First-principles data

Q: What does SevenNet-l3i5+D3(BJ) (machine-learned potential) give for Zr3GeO8 (I-42m) (-1% uniaxial strain along [100])?
A: The ΔE vs. the undeformed cell is 0.771 meV/atom and the uniaxial stress σ (positive in tension) is -2.130 GPa.

Q: What does LDA give for trigonal ordered WS₁.₅Se₀.₅ (#156) (uniaxial strain ε = +1% along [112̄0])?
A: The ΔE vs. the undeformed cell is 1.273 meV/atom and the uniaxial stress σ (positive in tension) is 2.273 GPa.

Q: What does Stillinger-Weber (force field) give for wurtzite GaN (P63mc) (-1% uniaxial strain along [1-100])?
A: The ΔE vs. the undeformed cell is 1.006 meV/atom and the uniaxial stress σ (positive in tension) is -2.749 GPa.

Task: estimate the rigid-ion Morse (force field) result for trigonal ordered Mg₂Ge₀.₅Si₀.₅O₄ (#156) ((0001) biaxial strain, ε = -1.5%).
Answer: ΔE vs. the undeformed cell 3.273 meV/atom and avg. in-plane stress (+ = tension) -3.271 GPa

Task: estimate the PET-OMat-S (machine-learned potential) result for orthorhombic TaPt₃ (#59) ((001) in-plane biaxial strain of -3%, no out-of-plane cell relaxation).
Answer: ΔE vs. the undeformed cell 58.16 meV/atom and avg. in-plane stress (+ = tension) -21.52 GPa

Q: What does MACE-MPA-0 (machine-learned potential) give for B2 RuAl (#221) ((001) biaxial strain, ε = -1.2%)?
A: The ΔE vs. the undeformed cell is 5.046 meV/atom and the avg. in-plane stress (+ = tension) is -4.970 GPa.

Task: estimate the PBEsol result for AlIn2Ga3As6 (P31m) (+4.5% shear strain between [11-20] and [0001]).
Answer: ΔE vs. the undeformed cell 4.233 meV/atom and shear stress 1.226 GPa

Q: What does PBEsol give for monoclinic YSc₂InN₄ (#10) ((001) biaxial strain, ε = +0.75%)?
A: The ΔE vs. the undeformed cell is 1.545 meV/atom and the avg. in-plane stress (+ = tension) is 3.090 GPa.